{"formula": "gas-phase dissociative electron attachment e⁻ + SnH3(iPr) → SnH3 + iPr⁻", "xc": "PBE0-D3(BJ)//ωB97X-D3(BJ)", "remark": "not checked against measurements", "thermodynamic threshold energy at 0 K [eV]": 2.85}
{"formula": "gas-phase reaction e + MnOCl → MnO + Cl⁺ + 2e", "xc": "ωB97M-V//ωB97X-D3(BJ)", "remark": "not checked against measurements; spin-contaminated", "thermodynamic threshold energy at 0 K [eV]": 16.86}
{"formula": "gas-phase dissociative electron attachment e⁻ + BBr3(OMe2) → BBr2(OMe2)⁻ (as loosely held pieces) + Br", "xc": "ωB97M-V//ωB97X-D3(BJ)", "remark": "not checked against measurements", "thermodynamic threshold energy at 0 K [eV]": 2.92}
{"formula": "dissociative electron attachment to gas-phase MoCl5(OH) forming OH⁻ and MoCl5", "xc": "r2SCAN-D4//ωB97X-D3(BJ)", "remark": "not checked against measurements", "thermodynamic threshold energy at 0 K [eV]": 0.61}
{"formula": "gas-phase dissociative ionization e⁻ + InMe2(NHMe) → InMe2 + NHMe⁺ (rearranged) + 2 e⁻", "xc": "PBE0-D3(BJ)//ωB97X-D3(BJ)", "remark": "not checked against measurements", "thermodynamic threshold energy at 0 K [eV]": 8.88}
{"formula": "polar dissociation of an isolated SiF3(NCO) molecule to SiF2(NCO)⁺ and F⁻ by electron impact", "xc": "CCSD(T)//ωB97X-D3(BJ)", "remark": "not checked against measurements", "thermodynamic threshold energy at 0 K [eV]": 11.97}
{"formula": "gas-phase dissociative ionization e⁻ + WO(OMe)2 → W(OMe)2⁺ + O + 2 e⁻", "xc": "CCSD(T)//ωB97X-D3(BJ)", "remark": "not checked against measurements; a large triples correction", "thermodynamic threshold energy at 0 K [eV]": 13.99}
{"formula": "the gas-phase dissociative ionization e⁻ + Nb(NtBu)(OH) → Nb(NtBu)⁺ + OH + 2 e⁻", "xc": "r2SCAN-D4//ωB97X-D3(BJ)", "remark": "not checked against measurements; a ground state's spin is unsure", "thermodynamic threshold energy at 0 K [eV]": 11.21}
{"formula": "gas-phase electron-impact dissociative ionization e + RuCl2(NH2) → RuCl(NH2)⁺ + Cl + 2e", "xc": "ωB97M-V//ωB97X-D3(BJ)", "remark": "not checked against measurements", "thermodynamic threshold energy at 0 K [eV]": 11.60}
{"formula": "gas-phase DEA reaction LaH2(NH2) + e⁻ → LaH(NH2)⁻ + H", "xc": "ωB97M-V//ωB97X-D3(BJ)", "remark": "not checked against measurements", "thermodynamic threshold energy at 0 K [eV]": 2.34}
{"formula": "gas-phase dissociative electron attachment e⁻ + Ir(MeCp)(CO) → Ir(CO) + MeCp⁻", "xc": "r2SCAN-D4//ωB97X-D3(BJ)", "remark": "not checked against measurements; a ground state's spin is unsure", "thermodynamic threshold energy at 0 K [eV]": 1.71}
{"formula": "the gas-phase dissociative ionization e⁻ + AlCl(OH) → Al(OH) + Cl⁺ + 2 e⁻", "xc": "r2SCAN-D4//ωB97X-D3(BJ)", "remark": "not checked against measurements", "thermodynamic threshold energy at 0 K [eV]": 16.34}
{"formula": "the gas-phase dissociative electron attachment e⁻ + TeO2(OH) → TeO2 + OH⁻", "xc": "r2SCAN-D4//ωB97X-D3(BJ)", "remark": "not checked against measurements", "thermodynamic threshold energy at 0 K [eV]": -0.01}
{"formula": "gas-phase dissociative electron attachment e⁻ + B(CH2SiMe3)Cl2 → BCl2⁻ + CH2SiMe3", "xc": "PBE0-D3(BJ)//ωB97X-D3(BJ)", "remark": "not checked against measurements", "thermodynamic threshold energy at 0 K [eV]": 3.38}
{"formula": "gas-phase dissociative electron attachment e⁻ + Zn(OH)(Me-amd) → Zn(Me-amd) + OH⁻", "case": "Me-amd: N,N'-dimethylacetamidinato", "xc": "ωB97M-V//ωB97X-D3(BJ)", "remark": "not checked against measurements", "thermodynamic threshold energy at 0 K [eV]": 2.55}
{"formula": "gas-phase electron-impact dissociative ionization e + HfF2(NH2) → HfF2⁺ + NH2 + 2e", "xc": "B2GP-PLYP-D3(BJ)//ωB97X-D3(BJ)", "remark": "not checked against measurements", "thermodynamic threshold energy at 0 K [eV]": 12.10}
{"formula": "the gas-phase dissociative electron attachment e⁻ + ZrHF3 → ZrHF2⁻ + F", "xc": "PBE0-D3(BJ)//ωB97X-D3(BJ)", "remark": "not checked against measurements", "thermodynamic threshold energy at 0 K [eV]": 5.90}
{"formula": "gas-phase dissociative electron attachment e⁻ + GeMe3(NC4H8) → GeMe2(NC4H8)⁻ + CH3", "case": "ligand: pyrrolidino", "xc": "B2GP-PLYP-D3(BJ)//ωB97X-D3(BJ)", "remark": "not checked against measurements", "thermodynamic threshold energy at 0 K [eV]": 1.95}
{"formula": "gas-phase dissociative electron attachment e⁻ + Ni(dmamp)2 → Ni(dmamp)⁻ + dmamp", "case": "dmamp: 1-dimethylamino-2-methyl-2-propoxo", "xc": "PBE0-D3(BJ)//ωB97X-D3(BJ)", "remark": "not checked against measurements; the double hybrid and the other functionals disagree; a ground state's spin is unsure", "thermodynamic threshold energy at 0 K [eV]": 3.88}
{"formula": "gas-phase DEA reaction SbI3 + e⁻ → SbI2⁻ + I", "xc": "ωB97M-V//ωB97X-D3(BJ)", "remark": "not checked against measurements; a ground state's spin is unsure", "thermodynamic threshold energy at 0 K [eV]": -0.20}
{"formula": "the gas-phase dissociative ionization e⁻ + Ni(CO)3(PF3) → Ni(CO)3 + PF3⁺ + 2 e⁻", "xc": "B2GP-PLYP-D3(BJ)//ωB97X-D3(BJ)", "remark": "not checked against measurements", "thermodynamic threshold energy at 0 K [eV]": 12.85}
{"formula": "gas-phase dissociative electron attachment e⁻ + LaEtCl2 → LaEtCl⁻ (rearranged) + Cl", "xc": "ωB97M-V//ωB97X-D3(BJ)", "remark": "not checked against measurements", "thermodynamic threshold energy at 0 K [eV]": 4.54}
{"formula": "electron-capture-induced dissociation of vapor-phase P(OH) into OH and P⁻", "xc": "ωB97M-V//ωB97X-D3(BJ)", "remark": "not checked against measurements", "thermodynamic threshold energy at 0 K [eV]": 3.04}
{"formula": "the gas-phase dissociative electron attachment e⁻ + CuCp(NMe3) → Cu(NMe3)⁻ (as loosely held pieces) + Cp", "xc": "PBE0-D3(BJ)//ωB97X-D3(BJ)", "remark": "not checked against measurements", "thermodynamic threshold energy at 0 K [eV]": 2.43}
{"formula": "gas-phase negative ion formation via e⁻ + WH2Cl → WHCl + H⁻", "xc": "PBE0-D3(BJ)//ωB97X-D3(BJ)", "remark": "not checked against measurements", "thermodynamic threshold energy at 0 K [eV]": 2.28}
{"formula": "gas-phase dissociative electron attachment e⁻ + SiMe3(SH) → SiMe2(SH)⁻ + CH3", "xc": "B2GP-PLYP-D3(BJ)//ωB97X-D3(BJ)", "remark": "not checked against measurements", "thermodynamic threshold energy at 0 K [eV]": 2.46}
{"formula": "gas-phase negative ion formation via e⁻ + OBr2 → BrO + Br⁻", "xc": "ωB97M-V//ωB97X-D3(BJ)", "remark": "not checked against measurements", "thermodynamic threshold energy at 0 K [eV]": -2.00}
{"formula": "gas-phase ion-pair process e⁻ + La(NH2)2 → La(NH2)⁺ + NH2⁻ + e⁻", "xc": "ωB97M-V//ωB97X-D3(BJ)", "remark": "not checked against measurements", "thermodynamic threshold energy at 0 K [eV]": 8.40}
{"formula": "polar dissociation of an isolated GaH2(OH2) molecule to GaH(OH2)⁺ and H⁻ by electron impact", "xc": "r2SCAN-D4//ωB97X-D3(BJ)", "remark": "not checked against measurements", "thermodynamic threshold energy at 0 K [eV]": 8.51}
{"formula": "the gas-phase dissociative electron attachment e⁻ + ZrCpH3 → ZrH3⁻ + Cp", "xc": "r2SCAN-D4//ωB97X-D3(BJ)", "remark": "not checked against measurements; a ground state's spin is unsure", "thermodynamic threshold energy at 0 K [eV]": 3.68}
{"formula": "gas-phase dissociative electron attachment e⁻ + SiH3(OMe) → SiH3 + OCH3⁻", "xc": "r2SCAN-D4//ωB97X-D3(BJ)", "remark": "not checked against measurements", "thermodynamic threshold energy at 0 K [eV]": 2.95}
{"formula": "gas-phase DEA reaction WH2F3 + e⁻ → WHF3⁻ + H", "xc": "r2SCAN-D4//ωB97X-D3(BJ)", "remark": "not checked against measurements; a ground state's spin is unsure", "thermodynamic threshold energy at 0 K [eV]": 0.98}